First-principles data

[HSE06] Li2MnCrO4 (C2/c): calculated least direct gap = 3.21 eV
[r2SCAN+rVV10] C12H18N8O2 (P-1): electrons per atom (filled shells, C 2p) = 2.6, band centre from the valence band top (filled shells, C 2p) = -5.51 eV, electrons per atom (filled shells, H 1s) = 0.6, band centre from the valence band top (filled shells, H 1s) = -6.75 eV, electrons per atom (filled shells, O 2p) = 4.7, band centre from the valence band top (filled shells, O 2p) = -3.56 eV
[r2SCAN] Y₃PtAl₃Ge₂ (#189): energy of formation = -0.98 eV per atom
[r2SCAN] NaLuGeO4 (Pnma): volume = 13.3 Å³ per atom
[r2SCAN] SrMgAg2Au4 (R-3m): interband ε2 (3 eV) = 5.5, interband ε2 (5 eV) = 4.1
[r2SCAN+rVV10] Rb₂Au₂NpTe₄ (#12): nearest neighbours (Au–Te) = 2.69 Å, nearest neighbours (Np–Te) = 3.12 Å, nearest neighbours (Rb–Te) = 3.68 Å
[r2SCAN] ordered PdSn₀.₅Ge₀.₅ (#31): elastic constant (C11) = 134 GPa, elastic constant (C12) = 120 GPa, elastic constant (C13) = 107 GPa, elastic constant (C22) = 168 GPa, elastic constant (C23) = 96.7 GPa, elastic constant (C33) = 161 GPa
[r2SCAN+rVV10] Y₄CP (#15): states at the Fermi level = 0.55 per eV per atom